Within HSE06-D3(BJ)//r2SCAN+rVV10, MoCl5 adsorbed on a full inhibitor layer of aniline (bound by aniline + OH* → C6H6N* + H2O; 4.6 per nm²) on hydroxylated m-HfO2(-111) (2.3 terminal OH/nm², 2.3 bridging OH/nm²) (1.31 nm² cell) (remark: not checked against measurements) is found to have an adsorption energy for molecular (undissociated) adsorption, negative if favorable of -0.66 eV.